DFT results

revTPSS run on orthorhombic AlInN5Sc3(010) in Imm2, no. 44, 4.5 Å thick layer finished: CBM depth below vacuum = 2.66 eV
DFT (LDA) run on monoclinic HfS2Se2Zr in Cm, no. 8, 2D slab, 1 ML (remark: doubtful) finished: CBM depth below vacuum = 5.58 eV